First-principles data

magnesium-doped HfO2 in the polar Pca2_1 phase, Mg on 3.12% of cation sites with compensating V_O on 1.56% of O sites, (111) film at -2% biaxial strain, one quasi-random Hf31MgO63 cell / r2SCAN+rVV10 / ECN of Mg 5.6 / mean bond length around Mg 2.081 Å / ECN of Hf 6.7 / mean bond length around Hf 2.115 Å / ECN of O 3.4 / mean bond length around O 2.113 Å
magnesium-doped ZrO2 in the polar Pca2_1 phase, Mg on 3.12% of cation sites with compensating V_O on 1.56% of O sites, clamped to the polar phase's (001) plane at 0% biaxial strain, in its own lowest orientation, one quasi-random Zr31MgO63 cell / r2SCAN+rVV10 / ECN of Mg 5.5 / mean bond length around Mg 2.108 Å / ECN of Zr 6.7 / mean bond length around Zr 2.143 Å / ECN of O 3.4 / mean bond length around O 2.141 Å
magnesium-doped Hf0.5Zr0.5O2, antipolar orthorhombic phase (Pbca), 3.12% of cation sites doped, 1.56% of oxygen sites vacant as compensation, clamped to the polar phase's (001) plane at -1% biaxial strain, in its own lowest orientation, one quasi-random Zr16Hf15MgO63 cell / r2SCAN+rVV10 / ECN of Mg 5.9 / mean bond length around Mg 2.120 Å / ECN of Hf 6.7 / mean bond length around Hf 2.121 Å / ECN of Zr 6.8 / mean bond length around Zr 2.142 Å